Computed values

compound, space group, system, functional, calculated E_gap [eV], experimental value
iridium oxide (IrO2), "P42/mnm, tetragonal", +2% axial strain along [100] at fixed cross-section, HISS, 0.00, "unstrained IrO2 (rutile, P42/mnm): band gap 0 eV (metallic, no gap)"
cesium potassium platinum hydride (CsKPtH2), "R3m, rhombohedral", -, RS-DDH, 4.15, -